Relaxed structures from a DFT study of interstitial N in a stack of amorphous HfO2 and amorphous SiO2 between TiN(001) electrodes with 1.7 more O per nm²

They can include metastable forms and reference structures, such as a clean host or a free molecule. Learned potentials proposed many of the starting structures, and made any amorphous part.

A periodic cell (Hf35N66O122Si24Ti65), relaxed in r2SCAN:
312
Lattice="10.79 0 0 0 10.79 0 -0.2897 2.055 31.5144" pbc="T T T"
Ti 3.51 4.001 0.036
Ti 5.138 6.451 0.047
N 0.526 7.734 0.023
N 8.846 9.407 0.034
N 2.234 10.236 0.021
N 6.378 0.275 0.052
N 3.935 1.944 0.055
N 8.063 2.718 0.121
N 5.629 4.335 0.112
N 9.677 5.26 0.074
N 7.163 6.866 0.073
N 4.662 8.538 0.054
Ti 4.315 10.622 0.079
Ti 5.969 2.313 0.19
Ti 0.893 5.7 0.158
Ti 2.592 8.226 0.162
N 8.467 0.674 2.111
Ti 10.54 1.095 2.091
N 1.808 1.51 2.085
Ti 3.862 1.909 2.14
N 5.977 2.323 2.148
Ti 8.109 2.733 2.138
N 10.127 3.167 2.099
Ti 1.379 3.534 2.124
N 3.47 3.992 2.107
N 7.631 4.812 2.128
Ti 9.669 5.238 2.142
N 0.968 5.663 2.115
Ti 3.057 6.058 2.112
N 5.134 6.483 2.113
Ti 7.233 6.91 2.129
N 9.267 7.323 2.103
Ti 0.506 7.772 2.147
N 2.62 8.159 2.123
Ti 4.731 8.556 2.144
N 6.797 8.97 2.094
Ti 8.86 9.403 2.123
N 0.14 9.825 2.084
Ti 2.197 10.265 2.122
N 4.304 10.637 2.121
Ti 6.41 0.239 2.161
Ti 5.584 4.425 2.166
N 10.531 1.096 4.241
Ti 5.964 2.319 4.238
N 1.391 3.58 4.231
Ti 3.459 3.994 4.25
N 5.552 4.409 4.245
N 9.69 5.242 4.243
Ti 0.982 5.667 4.199
N 3.057 6.074 4.232
Ti 5.124 6.489 4.244
N 7.209 6.898 4.247
N 0.561 7.743 4.236
Ti 2.634 8.156 4.219
N 4.724 8.562 4.244
Ti 6.803 8.983 4.227
N 8.868 9.395 4.229
Ti 4.299 10.639 4.25
Ti 8.456 0.682 4.299
Ti 1.817 1.504 4.281
N 3.877 1.922 4.26
N 8.045 2.746 4.259
Ti 10.113 3.162 4.289
Ti 7.632 4.817 4.28
Ti 9.281 7.314 4.277
Ti 0.151 9.818 4.257
N 2.221 10.233 4.266
N 6.386 11.043 4.253
Ti 1.364 3.589 6.343
N 3.459 4.003 6.336
Ti 5.546 4.416 6.319
Ti 9.69 5.245 6.33
N 5.138 6.487 6.336
Ti 0.573 7.745 6.329
N 2.651 8.154 6.345
Ti 4.737 8.556 6.335
Ti 8.883 9.386 6.336
Ti 6.388 11.025 6.349
N 8.455 0.674 6.384
Ti 10.535 1.083 6.377
N 1.802 1.511 6.383
Ti 3.873 1.929 6.414
N 5.957 2.328 6.353
Ti 8.025 2.755 6.396
N 10.099 3.164 6.397
N 7.62 4.822 6.376
N 0.977 5.668 6.356
Ti 3.073 6.083 6.389
Ti 7.198 6.899 6.389
N 9.288 7.314 6.383
N 6.809 8.974 6.396
N 0.155 9.81 6.381
Ti 2.223 10.221 6.422
N 4.305 10.634 6.373
Ti 8.428 0.634 8.446
Ti 1.752 1.553 8.446
Ti 5.934 2.344 8.429
Ti 10.109 3.217 8.446
Ti 3.443 4.019 8.37
N 5.523 4.413 8.376
N 9.699 5.233 8.417
Ti 0.921 5.69 8.449
Ti 5.163 6.502 8.396
N 0.577 7.74 8.44
Ti 2.656 8.154 8.427
N 4.768 8.574 8.409
N 8.891 9.383 8.415
Ti 4.369 10.567 8.389
N 3.855 1.916 8.542
N 1.352 3.618 8.452
Ti 7.604 4.776 8.455
N 3.068 6.078 8.532
N 7.225 6.893 8.547
Ti 9.342 7.305 8.466
Ti 0.128 9.754 8.466
N 6.371 11.035 8.474
N 10.529 1.095 8.558
N 8.018 2.737 8.611
Ti 6.84 9.031 8.551
N 2.264 10.223 8.707
O 2.903 8.066 10.449
O 5.836 2.471 10.476
O 7.58 4.76 10.501
O 5.193 6.447 10.527
O 9.234 7.104 10.54
O 0.195 9.888 10.487
O 8.516 11.469 10.492
O 1.669 1.907 10.6
O 3.131 4.017 10.566
O 1.015 5.802 10.568
O 7.147 8.897 10.606
Hf 3.857 2.091 10.691
O 10.087 3.039 10.689
Hf 3.264 6.106 10.692
Hf 7.183 6.783 10.734
Hf 7.776 2.757 10.927
Hf 2.156 9.787 11.047
Hf 10.593 0.995 11.096
O 3.963 10.834 11.218
Hf 1.028 3.933 11.395
Hf 10.481 7.063 12.037
Hf 7.909 10.137 12.036
O 1.381 8.178 12.398
O 6.818 1.136 12.477
O 1.315 11.091 12.503
O 10.492 5.04 12.629
O 2.633 5.505 12.626
O 9.433 1.093 12.726
O 3.876 2.149 12.743
O 9.372 8.807 12.745
O 7.973 3.473 12.848
O 7.156 6.66 12.843
O 6.11 9.508 12.937
O 5.095 4.476 13.154
Hf 4.925 11.188 13.199
O 1.403 3.14 13.437
Hf 6.848 4.838 13.817
O 4.167 7.705 13.837
Hf 2.315 7.169 13.85
Hf 3.389 3.913 13.967
Hf 8.049 1.754 14.097
O 10.488 6.977 14.19
Hf 6.126 7.913 14.181
Hf 1.831 1.06 14.304
O 3.349 10.379 14.275
O 8.219 10.406 14.403
Hf 10.637 4.741 14.622
Hf 9.816 8.987 14.759
O 5.951 11.639 14.94
O 1.792 5.487 15.038
O 0.205 10.731 15.003
O 3.513 2.097 15.091
O 9.672 2.943 15.054
O 6.769 3.24 15.181
O 6.066 6.167 15.227
O 1.733 8.389 15.389
O 8.552 5.197 15.485
O 8 8.124 15.472
O 4.205 4.267 15.819
O 5.52 9.092 15.781
Hf 3.531 9.223 16.106
O 8.19 1.461 16.238
O 1.266 2.031 16.219
Hf 5.107 2.299 16.268
Hf 7.13 10.325 16.263
O 3.478 7.052 16.513
Hf 10.249 1.129 16.556
O -0.052 5.331 16.749
O 10.319 7.908 16.696
Hf 8.209 3.511 16.775
Hf 1.401 6.822 16.816
Hf 5.004 5.742 16.867
Hf 8.626 6.726 16.904
O 9.183 10.112 16.936
O 3.129 10.893 16.96
O 6.22 3.923 17.519
O 6.082 11.607 17.527
O 9.874 2.791 17.733
O 6.724 6.792 17.702
Hf 2.234 1.597 17.983
O 4.092 2.567 18.111
O 0.504 11.081 18.118
O 1.476 8.475 18.185
O 6.989 9.364 18.157
O 8.666 4.984 18.265
Hf 10.307 9.231 18.401
O 4.136 9.005 18.521
Hf 0.062 4.315 18.597
O 1.605 5.801 18.626
O 4.469 6.243 18.762
O 9.136 7.477 18.984
O 1.49 3.128 19.074
Hf 5.741 7.961 19.064
O 7.528 2.15 19.179
Hf 5.808 3.1 19.319
Hf 7.03 11.016 19.335
Hf 2.524 9.197 19.716
O 9.003 10.352 19.916
O 2.724 11.338 19.871
Hf 2.943 5.752 20.111
Hf 8.409 5.948 20.125
O 5.324 12.03 20.142
O 0.451 9.32 20.381
O 10.153 4.799 20.547
O 7.033 4.341 20.56
O 4.575 4.506 20.627
O 6.306 6.698 20.628
O 6.301 9.407 20.61
O 3.066 7.605 20.7
Si 3.917 11.721 20.895
Si 10.011 10.052 21.181
Si 5.878 5.256 21.284
O 1.72 5.143 21.568
O 4.135 10.272 21.631
O 3.736 2.159 21.927
O 10.565 11.346 21.936
Si 0.292 4.551 21.954
O 8.412 6.254 22.044
Si 5.683 9.837 22.04
O 0.382 2.982 22.293
O 9.291 9.087 22.269
O 6.527 11.149 22.507
O 5.748 5.211 22.874
Si 0.443 1.555 23.008
O 5.645 8.752 23.218
O 10.366 5.196 23.254
O 1.975 11.899 23.331
Si 3.364 1.901 23.516
O 6.57 2.811 23.503
Si 8.928 5.907 23.523
O 0.654 8.508 23.593
Si 9.825 8.672 23.759
Si 6.23 12.057 23.844
O 3.202 9.231 24.035
Si 6.409 4.328 24.082
O 4.627 11.868 24.125
O 7.872 4.974 24.34
O 9.141 7.314 24.284
O 10.497 12.225 24.439
O 3.187 3.199 24.451
Si 4.626 8.579 24.468
Si 1.767 8.911 24.708
O 4.327 7.019 24.762
O 9.545 9.831 24.841
O 7.099 11.493 25.04
O 5.405 4.275 25.355
Si -0.217 10.936 25.448
O 1.247 10.233 25.46
O 1.955 7.672 25.736
Si 3.853 3.933 25.759
O 5.169 9.196 25.86
O 2.965 5.249 26.041
Si 3.292 6.803 26.021
Si 7.17 11.595 26.666
O 10.255 11.37 26.936
O 7.896 2.217 26.953
O 3.758 3.146 27.152
O 7.866 10.216 27.152
O 5.643 11.773 27.184
O 4.013 7.38 27.353
Si 4.911 8.735 27.431
O 8.209 4.815 27.59
O 8.658 7.506 27.618
O 1.705 12.455 27.641
O 10.189 3.029 27.837
Si 8.587 3.275 27.978
Si 0.125 12.38 28.027
Si 7.893 8.892 28.115
O 6.306 8.485 28.169
O 4.155 9.937 28.23
Si 2.832 2.571 28.369
Si 8.527 6.128 28.528
Si 4.998 11.297 28.593
O 3.935 12.416 29.205
O 2.091 3.534 29.407
O 9.794 5.64 29.439
O 8.088 2.915 29.47
O 8.655 9.296 29.477
O -0.093 11.81 29.498
O 7.335 6.491 29.567
O 6.222 11.059 29.579
N 3.448 7.667 30.408
Ti 8.141 2.756 31.289
Ti 1.616 3.563 31.28
Ti 9.898 5.247 31.253
Ti 8.932 9.373 31.284
Ti -0.167 11.859 31.34
Ti 7.322 6.818 31.379
N 2.663 8.19 31.43
Ti 6.484 11.054 31.438
N 10.262 3.188 31.509
N 1.124 5.652 31.508

A periodic cell (Hf35N66O122Si24Ti65), relaxed in r2SCAN:
312
Lattice="10.79 0 0 0 10.79 0 -0.2897 2.055 31.5144" pbc="T T T"
N 10.555 1.133 -0.001
N 3.932 1.907 0.036
N 5.552 4.39 0.031
Ti 0.963 5.714 0.031
Ti 2.613 8.139 0.032
N 8.841 9.42 0.044
N 2.233 10.2 0.041
N 6.381 0.28 0.055
N 8.055 2.73 0.111
N 9.703 5.276 0.075
N 7.191 6.881 0.068
N 0.446 7.783 0.094
N 4.672 8.528 0.059
Ti 4.298 10.637 0.082
Ti 5.972 2.316 0.177
Ti 3.517 3.909 0.157
Ti 5.205 6.468 0.163
N 8.464 0.682 2.111
Ti 10.538 1.102 2.094
N 1.803 1.504 2.086
Ti 3.849 1.897 2.134
N 5.972 2.326 2.138
Ti 8.107 2.739 2.133
N 10.122 3.173 2.088
Ti 1.363 3.546 2.123
N 3.469 3.991 2.124
N 7.63 4.818 2.114
Ti 9.662 5.246 2.131
N 0.967 5.661 2.094
Ti 3.03 6.082 2.108
N 5.131 6.484 2.126
Ti 7.221 6.917 2.135
N 9.265 7.328 2.116
Ti 0.516 7.764 2.127
N 2.618 8.157 2.101
Ti 4.712 8.564 2.143
N 6.794 8.978 2.101
Ti 8.864 9.408 2.129
N 0.135 9.826 2.092
Ti 2.187 10.252 2.115
N 4.299 10.632 2.121
Ti 6.409 0.246 2.16
Ti 5.594 4.418 2.169
N 10.528 1.099 4.239
Ti 5.958 2.324 4.227
N 1.387 3.581 4.228
Ti 3.454 3.99 4.214
N 5.548 4.41 4.246
N 9.693 5.244 4.231
Ti 0.978 5.671 4.234
N 3.046 6.078 4.229
Ti 5.123 6.489 4.206
N 0.558 7.743 4.228
N 4.719 8.564 4.243
Ti 6.801 8.984 4.236
N 8.864 9.397 4.229
Ti 4.295 10.645 4.237
Ti 8.452 0.682 4.297
Ti 1.814 1.507 4.295
N 3.876 1.919 4.263
N 8.04 2.749 4.255
Ti 10.112 3.165 4.272
Ti 7.631 4.823 4.276
N 7.211 6.9 4.255
Ti 9.275 7.316 4.273
Ti 2.63 8.151 4.253
Ti 0.147 9.82 4.265
N 2.219 10.23 4.255
N 6.382 11.047 4.251
N 5.954 2.332 6.348
Ti 1.364 3.591 6.341
N 3.455 4.005 6.326
Ti 5.541 4.419 6.318
Ti 9.684 5.245 6.32
N 5.133 6.488 6.329
Ti 0.566 7.745 6.325
Ti 4.736 8.558 6.33
Ti 8.878 9.388 6.333
Ti 6.383 11.031 6.346
N 8.45 0.676 6.382
Ti 10.524 1.087 6.369
N 1.798 1.513 6.383
Ti 3.876 1.937 6.423
Ti 8.018 2.759 6.394
N 10.095 3.166 6.394
N 7.614 4.824 6.37
N 0.972 5.67 6.357
Ti 3.072 6.078 6.389
Ti 7.191 6.895 6.399
N 9.283 7.314 6.382
N 2.646 8.155 6.35
N 6.804 8.976 6.396
N 0.152 9.813 6.385
Ti 2.221 10.224 6.4
N 4.301 10.636 6.372
Ti 8.424 0.638 8.443
Ti 1.749 1.562 8.439
Ti 5.927 2.344 8.428
Ti 10.105 3.219 8.448
Ti 3.44 4.019 8.378
N 5.518 4.417 8.37
N 9.693 5.233 8.413
Ti 0.916 5.69 8.434
Ti 5.162 6.497 8.405
N 0.572 7.744 8.439
Ti 2.657 8.157 8.415
N 4.763 8.575 8.401
N 8.888 9.384 8.413
Ti 4.366 10.578 8.389
N 10.526 1.098 8.549
N 3.851 1.917 8.539
N 1.347 3.618 8.451
Ti 7.607 4.779 8.451
N 3.064 6.081 8.527
N 7.222 6.894 8.546
Ti 9.333 7.306 8.467
Ti 6.833 9.032 8.544
Ti 0.118 9.749 8.463
N 6.367 11.039 8.473
N 8.015 2.738 8.607
N 2.262 10.223 8.701
O 2.899 8.07 10.438
O 5.832 2.475 10.475
O 7.577 4.761 10.5
O 5.187 6.45 10.534
O 9.232 7.107 10.537
O 0.195 9.893 10.479
O 8.515 11.47 10.489
O 1.666 1.905 10.596
O 3.126 4.019 10.564
O 1.01 5.804 10.564
O 7.143 8.899 10.602
Hf 3.853 2.093 10.687
O 10.085 3.039 10.681
Hf 3.257 6.108 10.684
Hf 7.179 6.785 10.728
Hf 7.772 2.76 10.922
Hf 2.155 9.79 11.043
Hf 10.59 0.996 11.093
O 3.962 10.834 11.212
Hf 1.026 3.936 11.39
Hf 10.482 7.06 12.03
Hf 7.906 10.136 12.031
O 1.382 8.178 12.39
O 6.816 1.135 12.473
O 1.312 11.09 12.5
O 10.489 5.038 12.624
O 2.63 5.505 12.623
O 9.433 1.093 12.723
O 3.869 2.147 12.74
O 9.372 8.807 12.739
O 7.972 3.471 12.844
O 7.154 6.661 12.84
O 6.107 9.508 12.934
O 5.092 4.473 13.151
Hf 4.924 11.188 13.195
O 1.4 3.142 13.435
Hf 6.846 4.838 13.811
Hf 2.311 7.168 13.845
O 4.163 7.709 13.842
Hf 3.386 3.913 13.965
Hf 8.048 1.753 14.093
O 10.492 6.976 14.183
Hf 6.126 7.912 14.178
Hf 1.829 1.06 14.3
O 3.346 10.379 14.271
O 8.216 10.404 14.4
Hf 10.638 4.739 14.616
Hf 9.814 8.985 14.753
O 5.948 11.638 14.937
O 9.672 2.943 15.049
O 1.793 5.485 15.034
O 0.202 10.729 15
O 3.51 2.096 15.09
O 6.769 3.24 15.175
O 6.063 6.165 15.223
O 1.731 8.386 15.386
O 8.552 5.198 15.479
O 8 8.121 15.467
O 4.205 4.265 15.816
O 5.521 9.091 15.779
Hf 3.531 9.219 16.095
O 8.19 1.46 16.232
O 1.266 2.026 16.218
Hf 5.107 2.299 16.265
Hf 7.129 10.326 16.263
O 3.478 7.051 16.513
Hf 10.248 1.125 16.555
O -0.053 5.328 16.744
O 10.317 7.907 16.693
Hf 8.21 3.512 16.766
Hf 1.4 6.82 16.812
Hf 5.004 5.74 16.865
Hf 8.626 6.725 16.901
O 9.179 10.112 16.938
O 3.126 10.884 16.958
O 6.222 3.917 17.516
O 6.084 11.608 17.528
O 9.871 2.788 17.729
O 6.723 6.789 17.698
Hf 2.236 1.591 17.981
O 4.092 2.562 18.108
O 0.502 11.077 18.117
O 1.473 8.469 18.186
O 6.987 9.361 18.157
O 8.665 4.981 18.261
Hf 10.306 9.228 18.401
O 4.137 9 18.524
Hf 0.061 4.31 18.593
O 1.605 5.795 18.621
O 4.47 6.238 18.761
O 9.135 7.472 18.982
O 1.488 3.121 19.07
Hf 5.741 7.956 19.063
O 7.529 2.142 19.188
Hf 5.81 3.092 19.316
Hf 7.029 11.01 19.339
Hf 2.523 9.191 19.714
O 9.002 10.344 19.922
O 2.724 11.334 19.872
Hf 2.942 5.746 20.107
Hf 8.409 5.941 20.123
O 5.322 12.025 20.145
O 0.452 9.315 20.381
O 10.151 4.79 20.545
O 7.032 4.336 20.559
O 4.574 4.499 20.624
O 6.305 6.692 20.626
O 6.299 9.401 20.614
O 3.062 7.598 20.699
Si 3.915 11.716 20.899
Si 10.014 10.045 21.185
Si 5.876 5.25 21.282
O 1.718 5.138 21.564
O 4.132 10.268 21.637
O 3.733 2.153 21.933
O 10.569 11.341 21.936
Si 0.291 4.543 21.953
O 8.412 6.249 22.042
Si 5.68 9.83 22.043
O 0.39 2.975 22.297
O 9.302 9.079 22.277
O 6.524 11.14 22.515
O 5.744 5.205 22.873
Si 0.443 1.548 23.012
O 5.641 8.741 23.219
O 10.363 5.186 23.252
O 1.975 11.893 23.341
Si 3.362 1.899 23.522
O 6.567 2.806 23.502
Si 8.926 5.9 23.521
O 0.659 8.489 23.615
Si 9.83 8.661 23.768
Si 6.228 12.053 23.848
O 3.203 9.222 24.047
Si 6.406 4.322 24.081
O 4.624 11.867 24.133
O 7.869 4.968 24.339
O 9.139 7.303 24.287
O 10.493 12.215 24.441
O 3.182 3.198 24.459
Si 4.628 8.572 24.473
Si 1.77 8.904 24.727
O 4.336 7.014 24.787
O 9.546 9.819 24.849
O 7.099 11.495 25.046
O 5.405 4.268 25.357
O 1.248 10.23 25.469
Si -0.218 10.929 25.454
Si 3.853 3.929 25.766
O 1.969 7.674 25.765
O 5.178 9.195 25.862
Si 3.303 6.802 26.048
O 2.975 5.248 26.064
Si 7.173 11.599 26.671
O 10.249 11.365 26.94
O 7.894 2.223 26.957
O 3.758 3.137 27.157
O 7.871 10.22 27.154
O 5.644 11.77 27.191
O 4.032 7.378 27.382
Si 4.937 8.735 27.43
O 8.225 4.821 27.59
O 8.681 7.511 27.619
O 1.704 12.44 27.64
O 10.194 3.022 27.841
Si 8.593 3.278 27.98
Si 0.124 12.37 28.031
Si 7.915 8.896 28.117
O 6.329 8.477 28.168
O 4.184 9.919 28.253
Si 2.83 2.554 28.368
Si 8.546 6.133 28.528
Si 5.007 11.294 28.603
O 3.933 12.405 29.208
O 2.079 3.518 29.402
O 9.805 5.643 29.446
O 8.09 2.923 29.472
O 8.672 9.306 29.477
O -0.093 11.807 29.505
O 7.349 6.499 29.563
O 6.235 11.07 29.586
N 2.086 8.572 30.398
Ti 8.14 2.77 31.291
Ti 1.589 3.571 31.26
Ti 9.895 5.262 31.266
Ti 8.926 9.37 31.292
Ti -0.172 11.848 31.345
Ti 7.309 6.822 31.372
N 2.852 8.065 31.446
Ti 6.489 11.074 31.443
N 1.139 5.633 31.504

A periodic cell (Hf35N66O122Si24Ti65), relaxed in r2SCAN:
312
Lattice="10.79 0 0 0 10.79 0 -0.2897 2.055 31.5144" pbc="T T T"
N 1.448 3.581 0.002
N 5.556 4.405 0.041
Ti 1.019 5.617 0.042
N 3.095 6.062 0.023
N 0.622 7.771 0.032
N 8.894 9.406 0.043
N 2.275 10.241 0.047
N 6.404 0.281 0.056
N 3.957 1.935 0.056
N 8.069 2.732 0.115
N 9.674 5.239 0.117
N 7.198 6.864 0.087
N 4.725 8.536 0.057
Ti 4.341 10.641 0.091
Ti 5.986 2.327 0.182
Ti 3.518 4.005 0.164
Ti 5.154 6.464 0.161
Ti 2.749 8.152 0.151
N 8.493 0.675 2.115
Ti 10.561 1.096 2.136
N 1.831 1.51 2.104
N 5.999 2.328 2.144
Ti 8.122 2.742 2.135
N 10.144 3.164 2.098
Ti 1.398 3.528 2.15
N 3.499 3.991 2.14
N 7.651 4.816 2.127
Ti 9.7 5.238 2.128
N 1.004 5.646 2.119
Ti 3.058 6.064 2.146
N 5.167 6.486 2.132
Ti 7.285 6.912 2.122
N 9.309 7.322 2.112
Ti 0.543 7.741 2.127
N 2.665 8.155 2.121
N 6.836 8.972 2.096
Ti 8.903 9.387 2.088
N 0.176 9.815 2.07
Ti 2.229 10.263 2.119
N 4.336 10.637 2.132
Ti 6.442 0.253 2.159
Ti 3.881 1.897 2.151
Ti 5.613 4.411 2.185
Ti 4.761 8.578 2.168
Ti 5.994 2.324 4.229
N 1.414 3.579 4.24
Ti 3.484 3.999 4.229
N 9.72 5.241 4.239
Ti 5.155 6.488 4.234
N 0.591 7.734 4.211
Ti 2.666 8.147 4.228
Ti 6.837 8.977 4.234
N 8.897 9.391 4.224
Ti 8.48 0.671 4.301
N 10.555 1.094 4.251
Ti 1.842 1.503 4.307
N 3.905 1.919 4.272
N 8.066 2.745 4.26
Ti 10.131 3.154 4.277
N 5.578 4.408 4.257
Ti 7.657 4.824 4.289
Ti 1.008 5.661 4.262
N 3.079 6.073 4.262
N 7.241 6.897 4.251
Ti 9.306 7.32 4.287
N 4.756 8.562 4.257
Ti 0.177 9.819 4.259
N 2.249 10.23 4.266
Ti 4.324 10.639 4.257
N 6.412 11.043 4.255
N 3.48 4.002 6.339
Ti 5.569 4.412 6.328
Ti 9.71 5.247 6.327
N 5.163 6.486 6.339
Ti 0.59 7.739 6.326
Ti 4.764 8.557 6.338
Ti 8.907 9.383 6.342
N 8.477 0.67 6.385
Ti 10.552 1.078 6.362
N 1.824 1.509 6.394
Ti 3.905 1.933 6.425
N 5.982 2.326 6.356
Ti 8.046 2.755 6.408
N 10.121 3.161 6.403
Ti 1.388 3.586 6.357
N 7.642 4.821 6.378
N 1 5.665 6.369
Ti 3.099 6.08 6.404
Ti 7.225 6.893 6.401
N 9.312 7.312 6.39
N 2.675 8.152 6.353
N 6.833 8.973 6.4
N 0.18 9.81 6.386
Ti 2.25 10.218 6.423
N 4.329 10.633 6.379
Ti 6.409 11.027 6.351
Ti 8.45 0.636 8.447
Ti 1.77 1.556 8.447
Ti 5.954 2.341 8.438
Ti 3.467 4.018 8.389
N 5.544 4.412 8.378
N 9.717 5.228 8.423
Ti 0.941 5.686 8.439
Ti 5.183 6.496 8.41
N 0.599 7.742 8.44
Ti 2.684 8.154 8.433
N 4.788 8.572 8.41
N 8.913 9.379 8.419
Ti 4.389 10.569 8.393
N 10.55 1.094 8.548
N 3.877 1.913 8.546
Ti 10.127 3.217 8.458
N 1.373 3.614 8.465
Ti 7.637 4.774 8.457
N 3.089 6.077 8.542
Ti 9.355 7.306 8.47
Ti 0.15 9.744 8.468
N 6.395 11.035 8.476
N 8.039 2.734 8.617
N 7.247 6.892 8.552
Ti 6.862 9.03 8.554
N 2.286 10.22 8.712
O 5.855 2.471 10.479
O 7.6 4.76 10.507
O 5.209 6.447 10.538
O 9.252 7.107 10.54
O 2.92 8.067 10.455
O 0.213 9.892 10.483
O 8.538 11.464 10.494
O 1.687 1.897 10.604
O 3.149 4.014 10.579
O 1.031 5.802 10.573
O 7.161 8.896 10.605
Hf 3.875 2.089 10.693
O 10.105 3.034 10.687
Hf 3.278 6.105 10.697
Hf 7.199 6.78 10.735
Hf 7.794 2.757 10.929
Hf 10.608 0.993 11.107
Hf 2.171 9.787 11.051
O 3.977 10.831 11.221
Hf 1.044 3.932 11.395
Hf 10.493 7.057 12.039
Hf 7.919 10.136 12.036
O 1.391 8.169 12.403
O 6.828 1.131 12.476
O 1.322 11.082 12.509
O 10.505 5.035 12.631
O 2.636 5.5 12.637
O 9.443 1.103 12.732
O 3.91 2.148 12.744
O 9.386 8.815 12.743
O 7.977 3.475 12.85
O 7.166 6.664 12.846
O 6.119 9.503 12.935
O 5.098 4.483 13.138
Hf 4.933 11.178 13.198
O 1.424 3.119 13.42
Hf 6.847 4.84 13.812
O 4.168 7.709 13.835
Hf 2.321 7.162 13.86
Hf 3.397 3.901 13.95
Hf 8.048 1.757 14.097
O 10.464 6.973 14.191
Hf 6.129 7.912 14.183
Hf 1.827 1.059 14.311
O 3.35 10.377 14.272
O 8.22 10.409 14.404
Hf 10.615 4.761 14.629
Hf 9.812 8.992 14.76
O 5.949 11.64 14.939
O 1.767 5.492 15.049
O 0.197 10.735 15.009
O 3.506 2.093 15.092
O 9.664 2.953 15.058
O 6.762 3.243 15.176
O 6.057 6.165 15.224
O 1.719 8.393 15.387
O 8.541 5.204 15.484
O 7.99 8.13 15.474
O 4.199 4.268 15.805
O 5.512 9.094 15.78
Hf 3.522 9.227 16.097
O 8.179 1.467 16.239
O 1.253 2.039 16.218
Hf 5.101 2.3 16.264
Hf 7.122 10.327 16.262
O 3.465 7.054 16.503
Hf 10.237 1.134 16.558
O 10.306 7.92 16.697
Hf 8.198 3.517 16.771
O -0.078 5.348 16.76
Hf 1.384 6.83 16.82
Hf 4.99 5.741 16.861
Hf 8.617 6.732 16.907
O 9.168 10.12 16.941
O 3.107 10.893 16.95
O 6.208 3.922 17.515
O 6.067 11.608 17.525
O 9.859 2.796 17.736
O 6.707 6.792 17.699
Hf 2.222 1.603 17.977
O 4.078 2.571 18.104
O 0.489 11.087 18.118
O 1.453 8.474 18.2
O 6.97 9.365 18.156
O 8.646 4.986 18.267
Hf 10.29 9.241 18.406
O 4.11 9.008 18.525
Hf 0.045 4.319 18.603
O 1.588 5.802 18.627
O 4.447 6.24 18.756
O 9.12 7.481 18.982
O 1.476 3.131 19.072
Hf 5.718 7.962 19.056
O 7.507 2.15 19.188
Hf 5.792 3.104 19.317
Hf 7.004 11.017 19.334
Hf 2.502 9.197 19.728
O 8.978 10.363 19.91
O 2.697 11.342 19.86
Hf 2.923 5.748 20.112
Hf 8.387 5.952 20.12
O 5.297 12.036 20.138
O 0.423 9.334 20.394
O 7.011 4.346 20.559
O 4.555 4.507 20.628
O 10.131 4.804 20.551
O 6.283 6.703 20.62
O 6.271 9.404 20.605
O 3.046 7.6 20.705
Si 3.887 11.726 20.884
Si 9.973 10.062 21.185
Si 5.857 5.263 21.28
O 1.699 5.135 21.57
O 4.099 10.272 21.615
O 3.695 2.16 21.917
Si 0.265 4.559 21.962
O 8.38 6.249 22.039
Si 5.646 9.833 22.029
O 10.515 11.352 21.957
O 0.333 2.991 22.318
O 9.221 9.101 22.258
O 6.487 11.147 22.495
O 5.721 5.231 22.871
Si 0.398 1.561 23.027
O 5.594 8.751 23.211
O 10.344 5.224 23.257
O 1.933 11.906 23.332
Si 3.324 1.905 23.505
O 6.512 2.818 23.472
Si 8.892 5.909 23.52
O 0.575 8.491 23.558
Si 9.752 8.676 23.746
Si 6.183 12.064 23.822
O 3.121 9.18 23.957
Si 6.376 4.33 24.069
O 4.582 11.863 24.109
O 7.848 4.956 24.33
O 9.065 7.323 24.279
O 3.159 3.205 24.441
Si 4.548 8.575 24.437
O 10.469 12.223 24.467
Si 1.698 8.878 24.662
O 4.292 7.014 24.776
O 9.5 9.835 24.834
O 7.058 11.518 25.018
O 5.379 4.277 25.347
O 1.21 10.202 25.432
Si 10.542 10.918 25.458
O 1.884 7.631 25.68
Si 3.829 3.927 25.752
O 5.022 9.241 25.832
Si 3.228 6.795 26.011
O 2.937 5.235 26.055
Si 7.133 11.577 26.644
O 7.869 2.185 26.966
O 10.248 11.323 26.962
O 3.748 3.125 27.137
O 7.81 10.17 27.065
O 5.606 11.735 27.176
O 3.894 7.41 27.36
Si 4.836 8.741 27.393
O 8.205 4.792 27.6
O 8.642 7.471 27.592
O 1.697 12.436 27.648
O 10.176 2.993 27.825
Si 8.577 3.248 27.977
O 6.252 8.404 28.04
Si 7.829 8.847 28.033
Si 0.117 12.349 28.04
O 4.147 9.91 28.295
Si 2.83 2.554 28.361
Si 8.525 6.111 28.533
Si 4.995 11.286 28.607
O 3.934 12.411 29.206
O 2.104 3.54 29.392
O 8.469 9.309 29.415
O 8.086 2.9 29.474
O 9.786 5.633 29.458
O -0.079 11.825 29.532
O 7.333 6.498 29.567
O 6.232 11.067 29.575
N 0.183 9.098 30.364
Ti 9.082 9.315 31.131
Ti 8.133 2.76 31.289
Ti 1.66 3.594 31.256
Ti 9.875 5.231 31.283
Ti 7.308 6.85 31.376
Ti 6.509 11.025 31.437
Ti -0.131 12.014 31.367
N 10.286 3.187 31.498
